Calculated properties

## Co3SrGe2 (P63/mmc)
r2SCAN meta-GGA results
permittivity at 633 nm (ε1): -2.7
permittivity at 633 nm (ε2): 12

## Sc3P2Se (P63/mmc)
r2SCAN meta-GGA results
permittivity at 633 nm (ε1): 6.0
permittivity at 633 nm (ε2): 7.2

## Sn4Rh2Y3 (C2/m)
r2SCAN meta-GGA results
permittivity at 633 nm (ε1): 2.6
permittivity at 633 nm (ε2): 19

## NiSrGe (C2/m)
r2SCAN meta-GGA results
permittivity at 633 nm (ε1): -1.8
permittivity at 633 nm (ε2): 11

## SnPd2Sc2 (R-3m)
r2SCAN meta-GGA results
permittivity at 633 nm (ε1): 2.5
permittivity at 633 nm (ε2): 23

## CaAgAu2 (P4/mmm)
r2SCAN meta-GGA results
permittivity at 633 nm (ε1): -12
permittivity at 633 nm (ε2): 12

## Ni7InAs2 (I4/mmm)
r2SCAN meta-GGA results
permittivity at 633 nm (ε1): -8.1
permittivity at 633 nm (ε2): 18

## Y6InAl2 (Immm)
r2SCAN meta-GGA results
permittivity at 633 nm (ε1): -4.2
permittivity at 633 nm (ε2): 15

## AcS (Fm-3m)
r2SCAN+rVV10 results
permittivity at 633 nm (ε1): -5.3
permittivity at 633 nm (ε2): 1.7

## GaZnAu (F-43m)
r2SCAN meta-GGA results
permittivity at 633 nm (ε1): -19
permittivity at 633 nm (ε2): 8.2

## W2VTa (Fm-3m)
r2SCAN meta-GGA results
permittivity at 633 nm (ε1): 0.11
permittivity at 633 nm (ε2): 23

## TiCr2Ni9 (P4/mmm)
r2SCAN meta-GGA results
permittivity at 633 nm (ε1): 1.5
permittivity at 633 nm (ε2): 43

## InAgRhMg (F-43m)
r2SCAN meta-GGA results
permittivity at 633 nm (ε1): -5.4
permittivity at 633 nm (ε2): 8.2

## Cu3NiCa2Sb4 (P-4m2)
r2SCAN meta-GGA results
permittivity at 633 nm (ε1): 6.7
permittivity at 633 nm (ε2): 8.3

## Al8Cu4Tb (I4/mmm)
r2SCAN meta-GGA results
permittivity at 633 nm (ε1): -3.0
permittivity at 633 nm (ε2): 33

## TiMg2 (P-3m1)
r2SCAN meta-GGA results
permittivity at 633 nm (ε1): -28
permittivity at 633 nm (ε2): 23